When HgCsBrI2 [P2_1/m] is calculated with DFT (LDA), the mean electron mass is 0.40 m_e.
We ran DFT-PBEsol on InGa4AlN6 (indium gallium aluminum nitride) [P3] and found that its mean electron mass is 0.17 m_e.
We ran DFT-r2SCAN on PbCd2ZnSe4 (lead cadmium zinc selenide) [Cm] and found that its mean electron mass is 0.21 m_e.
When a nanosheet of O3-nickel(IV) oxide (N = 2 layers) is calculated with HSE06+D3, the mean electron mass is 0.79 m_e.